Computed values

r2SCAN predicts that PdAu2Zn6 [C2/m] has a N(E) within ~0.2 eV of E_F of 0.196 states/eV per atom.
optB88-vdW gives Au3In2Bi2 [C2/m] a N(E) within ~0.2 eV of E_F of 0.385 states/eV per atom.